Simulation summary

With r²SCAN, we obtain for rhombohedral ordered GaP0.8Sb0.2 (R3m) (remark: doubtful: the gap is so narrow that the bands may be inverted) a hole conductivity effective mass (directional harmonic mean) of 0.200 m0.
Calculations on rhombohedral AgAs2K5 (R-3m) (on the lattice of Rb5AgAs2) with r²SCAN (remark: doubtful) yield a hole conductivity effective mass (directional harmonic mean) of 1.193 m0.
Calculations on a sheet of InSe (+1.6% uniaxial strain along a shortest lattice vector, other dimensions held) with r²SCAN (remark: doubtful) yield a hole conductivity effective mass (directional harmonic mean) of 3.981 m0.
With rVV10, we obtain for monoclinic C12H4Cl4S4 (P2_1/c) (at 4 GPa) (remark: doubtful) a hole conductivity effective mass (directional harmonic mean) of 4.894 m0.
With N12, we obtain for monoclinic S4SnTe (P2/m) (+3% shear strain between [100] and [010]) (remark: doubtful) a hole conductivity effective mass (directional harmonic mean) of 0.760 m0.
With r²SCAN, we obtain for triclinic ordered Mg0.8Zn0.2S0.8Se0.2 (P1) a hole conductivity effective mass (directional harmonic mean) of 0.665 m0.
With GAM, we obtain for monoclinic CsI5Zn2 (C2) (remark: doubtful) a hole conductivity effective mass (directional harmonic mean) of 2.395 m0.
Calculations on Ag4Cl2IBr (Aem2) with GGA-PBEsol (remark: doubtful) yield a hole conductivity effective mass (directional harmonic mean) of 0.546 m0.
Calculations on triclinic C6H4F8N2O6 (P-1) (+1.6% biaxial strain in the (100) plane, other dimensions held) with HISS (remark: doubtful) yield a hole conductivity effective mass (directional harmonic mean) of 7.873 m0.
Calculations on tetragonal ordered In0.4Al0.6As0.8P0.2 (I-4m2) with r²SCAN yield a hole conductivity effective mass (directional harmonic mean) of 0.218 m0.
With rev-vdW-DF2, we obtain for 1T-CCl2Lu2 a hole conductivity effective mass (directional harmonic mean) of 0.944 m0.
With r2SCAN+D3(BJ), we obtain for orthorhombic CH2ClI (Pna2_1) a hole conductivity effective mass (directional harmonic mean) of 2.715 m0.
Calculations on monoclinic ordered W0.5Mo0.5S0.5Se1.5 (C2/m) with GFN1-xTB (tight binding) yield a hole conductivity effective mass (directional harmonic mean) of 1.487 m0.
With rVV10, we obtain for monoclinic C12H8O2S (C2/c) (at 1 GPa) a hole conductivity effective mass (directional harmonic mean) of 2.567 m0.
With LDA, we obtain for monoclinic Cl7SrTa (P2_1/m) a hole conductivity effective mass (directional harmonic mean) of 1.823 m0.
Calculations on orthorhombic F2InTl (Amm2) with LDA yield a hole conductivity effective mass (directional harmonic mean) of 0.522 m0.
With vdW-DF2, we obtain for tetragonal KNbO3 (P4mm) (remark: doubtful) a hole conductivity effective mass (directional harmonic mean) of 1.647 m0.
With r²SCAN, we obtain for tetragonal AgCaFTe (P4/nmm) (+1% uniaxial strain along [001], other dimensions held) (remark: doubtful) a hole conductivity effective mass (directional harmonic mean) of 0.497 m0.
With HLE17, we obtain for orthorhombic C8O4S2 (Pnnm) (remark: doubtful) a hole conductivity effective mass (directional harmonic mean) of 1.884 m0.
Calculations on monoclinic Ag3InO8P2 (C2/m) (+1.5% biaxial strain in the (001) plane) with r²SCAN yield a hole conductivity effective mass (directional harmonic mean) of 2.706 m0, a strain energy of 1.521 meV atom⁻¹ and a ⟨σ∥⟩ (tension positive) of 1.317 GPa.
With GGA-PBEsol, we obtain for monoclinic ordered Ga0.5Al0.5N (Cm) (-2.4% biaxial strain in the (001) plane) a hole conductivity effective mass (directional harmonic mean) of 0.612 m0, a strain energy of 15.51 meV atom⁻¹ and a ⟨σ∥⟩ (tension positive) of -9.639 GPa.
With GGA-PBEsol, we obtain for In2ZrSnF10 (C2/m) (remark: doubtful) a hole conductivity effective mass (directional harmonic mean) of 1.331 m0.
Calculations on trigonal ordered In0.5Al0.5P0.5As0.5 (P3m1) with r²SCAN yield a hole conductivity effective mass (directional harmonic mean) of 0.237 m0.
Calculations on C2H6Hg (P21/c) (at 1.5 GPa) with HSE06+D3 (remark: doubtful) yield a hole conductivity effective mass (directional harmonic mean) of 1.715 m0.